DFT results

[r2SCAN] alpha-Al2O3 (R-3c), interstitial O, charge -2: mean Bader charge on 2 Al atoms at 3.0 Å from the defect centre = 2.51 e, mean Bader charge on 2 O atoms at 3.1 Å from the defect centre = -1.67 e, Bader charge of one Al atom 4.8 Å from the defect center = 2.50 e, mean Bader charge on 2 O atoms at 5.1 Å from the defect centre = -1.66 e